Crystal, Space group, System, Theory, Remark, Result, experimental value
Zn6S5Se, P31m, "(10-10) slab, 17.2 Å thick film", DFT-HSE06, -, mean distance to the nearest neighbour 2.327 Å; distance between the film's outermost nuclei 15.72 Å; shortest distance between two atoms 2.245 Å, -
ordered Hf3.5Ti0.5CN, Pmm2, -, TM, -, density of states within about 0.4 eV of the Fermi level 0.487 states/eV per atom, -
PdNi5, P-62m, "(10-10) slab, 15.1 Å thick film", DFT-PBEsol, -, mean distance to the nearest neighbour 2.431 Å; distance between the film's outermost nuclei 13.62 Å; shortest distance between two atoms 2.336 Å, -
Ba5Sn2Bi, I4/mcm, "neutral Bi vacancy, 32-atom cell", DFT-HSE06, -, density of states within about 0.4 eV of the Fermi level 0.455 states/eV per atom, -
Pd5Cu7, C2/m, "Pt-for-Pd substitution (next to 10 Cu and 2 Pd), Pt doping level: 10%", DFT-PBEsol, -, density of states within about 0.4 eV of the Fermi level 0.568 states/eV per atom, -
TiFeSi, Pnma, "neutral Fe vacancy, 24-atom cell", DFT (LDA), -, density of states within about 0.4 eV of the Fermi level 0.701 states/eV per atom, -
Ag8In, I4/mmm, "(001) surface, 6.2 Å film", DFT-HSE06, -, calculated band gap 0.00 eV, -
LaRhAl5, P4/mmm, "neutral missing La atom, vs. pure elements, 28 atoms/cell", DFT-PBEsol, doubtful, defect formation energy 3.32 eV, -
Mn2Pt6Ni, Fmmm, "(0 1 0) slab, 11.3 Å thick film", PBEsol+DMFT, not the ground state, largest lasting moment of a d shell in the paramagnet 3.706 μB; largest instantaneous moment of a d shell 3.854 μB, -
CaAlSiO4F, C2/c, "Sb substituting for Si, 1 in 4", r2SCAN+rVV10, -, net spin moment of the cell 1 μB; largest spin moment on one atom 0.218 μB, -
KO2Cl, Cmcm, "P-for-O substitution, P doping level: 12.5%", DFT-r2SCAN, -, net spin moment of the cell 1 μB; largest spin moment on one atom 0.314 μB, -
TaWMo3, I4mm, "vanadium-for-W substitution, substitution level 1/5", PET-OMAD-S (machine-learned potential), -, substitution energy -0.27 eV, -
SnZnSeTe, P63mc, -, rVV10, -, lowest optical phonon at the zone centre (negative if imaginary) 13.52 cm⁻¹, -
Ag2CdGeSe3Te, Cm, "(0 1 0) slab, 8.4 Å thick film", DFT-r2SCAN, -, electron affinity 4.46 eV, -
BaPt2GeBi, P2_1/m, "(1 0 0) slab, 19.1 Å thick film", DFT-r2SCAN, -, mean distance to the nearest neighbour 2.699 Å; distance between the film's outermost nuclei 17.38 Å; shortest distance between two atoms 2.445 Å, -
Zr5CdPb3, P6_3/mcm, -, DFT-PBEsol, -, energy of formation -0.36 eV per atom, -
ordered Cd0.5Hg0.375Zn0.125S, Pm, "neutral missing S atom (site 7 of 8), vs. pure elements, 32 atoms/cell", DFT-PBEsol, -, defect formation energy 2.66 eV, -
6H-ZnS, -, "Si-for-S substitution (site 1 of 3), substitution level 1/24", HSE12s, doubtful, calculated widest gap near the Fermi level 1.267 eV; net spin moment of the cell 0.500 μB; largest spin moment on one atom 0.149 μB, "undoped ZnS (6H, P63mc): band gap 3.84 eV"
MgHfBi, P4/nmm, -, DFT-HSE06, -, density of states within about 0.2 eV of the Fermi level 0.234 states/eV per atom, -
CaPd4Bi2, P4_2/mnm, -, DFT-HSE06, -, calculated band gap 0.00 eV, -
ScPt3Al2, P6_3/mmc, "(10-10) slab, 3.7 Å thick film", DFT-r2SCAN, -, surface energy 1.95 J/m², -
HfTeH2, R3m, -, LAK, -, mean electron mass 0.29 electron masses, -
Ir4BiSb3Se4, R3, -, DFT-HSE06, -, volume 20.0 Å³ per atom, -
Ir5Ge7, I4mm, "Ru-for-Ir substitution (5-fold site), substitution level 1/15", HISS, -, density of states within about 0.4 eV of the Fermi level 0.327 states/eV per atom, -